{"formula": "a Si dangling bond (backed by three O) near the interface of SiO2 on Si(111)", "case": "4.8 Å into the amorphous SiO2 from interface 2", "xc": "DFT-HSE06", "remark": "one site in one model; one charge is only metastable; this method missed its lab check", "unrelaxed charge transition level (-1 → 0, initial-state geometry) with respect to the valence band top of Si [eV]": 0.64, "Franck-Condon relaxation energy in charge state 0 after the vertical transition from -1 [eV]": 1.32, "configuration coordinate displacement ΔQ for the 0/-1 transition [amu^½ Å]": 2.5}
{"formula": "amorphous InGaZnO4 (cooled at 270 K/ps)", "case": "O atom (neighbours Ga at 2.07 Å (which has 5 O), In at 2.16 Å (6 O), In at 2.16 Å (6 O), In at 2.19 Å (4 O); 2.85 Å from the defect) at an O vacancy (charge +1; the missing O was bonded to 1 In and 2 Zn; nearest metals Zn at 1.7 Å, In at 1.9 Å, Zn at 2.3 Å, In at 3.3 Å and Zn at 3.3 Å)", "xc": "HSE06 on r²SCAN geometries", "remark": "not checked against measurements; a learned potential made the glass; it may ionize in a larger cell; this form is never the stable one in HSE06", "A_iso(¹⁷O) [MHz]": -63.6, "principal value of A(¹⁷O) with the smallest magnitude [MHz]": -54.6, "¹⁷O hyperfine coupling A_yy (intermediate-magnitude principal value) [MHz]": -54.8, "¹⁷O hyperfine coupling A_zz (largest-magnitude principal value) [MHz]": -81.3}
{"formula": "loss of H⁺ from [Co(NH3)2(H2O)4]²⁺ to form [Co(NH3)2(OH)(H2O)3]⁺ in aqueous solution", "xc": "ωB97M-V/SMD//B3LYP-D4 with 12 explicit outer waters", "remark": "this method missed its lab check; the method's mean absolute error on like measurements is 1.6 log units", "dissociation constant (pKa, 25 °C)": 9.2, "standard Gibbs free energy of reaction at 25 °C [kJ/mol]": 52.6}
{"formula": "reaction Ru(PhEt)(chd)* → Ru(cyclo[C(CHCH3)CHCHCHCHCH])(chd)* + H* on Ru(0001) precovered with 5.0 H per nm²", "case": "1.59 nm² cell, PhEt: ethylbenzene, chd: 1,3-cyclohexadiene", "xc": "harmonic transition-state theory on RPBE//rev-vdW-DF2", "remark": "the search may have missed a lower arrangement of the layer; any barrier to entering the layer is left out; may be too fast, as any rise to the separated fragments isn't counted", "log₁₀ of the reaction probability per gas-surface collision at 300 °C, without blocking by the layer": -12.4}
{"formula": "hydroxylated m-ZrO2(-111) with 4.5 bridging OH/nm²", "case": "tricarbonyl(trimethylenemethane)ruthenium adsorbed on a full inhibitor layer of bis(dimethylamino)dimethylsilane (bound by SiMe2(NMe2)2 + H* → SiC4H12N* + C2H7N; 2.3 per nm²), less one molecule per cell,, 1.33 nm² periodic slab model", "xc": "ωB97M-V//r²SCAN+rVV10", "remark": "not checked against measurements", "molecular E_ads, negative for exothermic adsorption [eV]": -1.08}
{"formula": "hexagonal lanthanum oxide", "sg": "P-3m1", "case": "Re_{La}, atoms exchanged with reservoirs of the pure elements", "xc": "DFT-HSE06", "remark": "a hybrid suits this metal reservoir poorly; not checked against measurements", "E_f(q = -1, E_F = E_VBM) [eV]": 11.20, "E_f(q = -2, E_F = E_VBM) [eV]": 15.83, "E_f(q = -4, E_F = E_VBM) [eV]": 25.30}
{"formula": "Σ5 (310)[001] symmetric tilt coincidence-site-lattice boundary in CsCl-type NiAl with Si occupying the Ni site", "case": "solute coverage of one atom per 0.78 nm²", "xc": "DFT-PBEsol", "remark": "not checked against measurements; the solute relaxes over 1 Å off that site", "segregation energy at the most stable site, relative to a substitutional site in bulk NiAl (negative = favorable segregation) [eV]": -1.48}
{"formula": "isolated system of two neutral magnesium atoms", "case": "lowest electronic state found, unrestricted calculation", "xc": "scalar-relativistic r²SCAN", "total spin squared ⟨S²⟩ at an interatomic distance of 0.35 Å": 0.00, "total spin squared ⟨S²⟩ at an interatomic distance of 0.4 Å": 0.00, "total spin squared ⟨S²⟩ at an interatomic distance of 0.45 Å": 0.00, "total spin squared ⟨S²⟩ at an interatomic distance of 0.5 Å": 0.00, "total spin squared ⟨S²⟩ at an interatomic distance of 0.6 Å": 2.04, "total spin squared ⟨S²⟩ at an interatomic distance of 0.7 Å": 2.01}
{"formula": "clean Si(001) 2×1", "case": "reaction Si2H6(g) → Si2H5* + H* (dissociative adsorption) at the two atoms of one dimer (bare Ge and bare Ge), 2.36 nm² simulation cell", "xc": "transition-state theory on r²SCAN+rVV10", "remark": "this method missed its lab check on barriers", "log10 of the rate coefficient in s⁻¹ for crossing the barrier out of the adsorbed state at 800 °C": 9.8, "log10 of the rate coefficient in s⁻¹ for crossing the barrier out of the adsorbed state at 1000 °C": 10.2}
{"formula": "(30-32)[1-210] symmetric tilt grain boundary in hcp Re", "xc": "DFT-PBEsol", "remark": "not checked against measurements", "interfacial work of separation [J/m²]": 5.91}
{"formula": "isolated neutral He–Lu atom pair", "case": "most stable electronic state found, E = 0 for the dissociated atoms", "xc": "scalar-relativistic Hartree-Fock", "remark": "not checked against measurements", "interaction energy at a separation of 2.4 Å [eV]": 0.301, "interaction energy at a separation of 2.6 Å [eV]": 0.210, "interaction energy at a separation of 2.8 Å [eV]": 0.142, "interaction energy at a separation of 3 Å [eV]": 0.092, "interaction energy at a separation of 3.25 Å [eV]": 0.048}
{"formula": "β-silicon nitride", "case": "Sn_{Si}", "xc": "DFT-r2SCAN", "tin Bader net charge at a total defect charge of 0 [e]": 2.24, "tin Bader net charge at a total defect charge of -2 [e]": 1.20}